r2SCAN predicts that ScNiSn2 (space group Cmcm, No. 63) has an electric field gradient V_zz at Sc of 2.44 ×10²¹ V/m², an asymmetry parameter η of the Sc EFG tensor of 0.36, a modulus of the scandium nuclear quadrupole coupling e²Qq/h of 13.0 MHz, a highest zero-field quadrupole resonance frequency of the Sc nuclei of 2.74 MHz, an electric field gradient V_zz at Ni of 1.49 ×10²¹ V/m² and an asymmetry parameter η of the Ni EFG tensor of 0.53.
r2SCAN gives SrCdF4 (space group I41/a) an electric field gradient V_zz at Sr of 1.59 ×10²¹ V/m², an asymmetry parameter η of the Sr EFG tensor of 0.00, a modulus of the strontium nuclear quadrupole coupling e²Qq/h of 11.8 MHz, a highest zero-field quadrupole resonance frequency of the Sr nuclei of 1.96 MHz, an electric field gradient V_zz at Cd of -0.69 ×10²¹ V/m² and an asymmetry parameter η of the Cd EFG tensor of 0.00.
r2SCAN predicts that Nb4Mn2Si5 (space group Ibam, No. 72) has an electric field gradient V_zz at Mn of -5.21 ×10²¹ V/m², an asymmetry parameter η of the Mn EFG tensor of 0.71, a modulus of the manganese nuclear quadrupole coupling e²Qq/h of 41.6 MHz and a highest zero-field quadrupole resonance frequency of the Mn nuclei of 11.5 MHz.
r2SCAN predicts that Sc4NiRh2Ag (space group R-3m, No. 166) has an electric field gradient V_zz at Ag of -1.38 ×10²¹ V/m² and an asymmetry parameter η of the Ag EFG tensor of 0.00.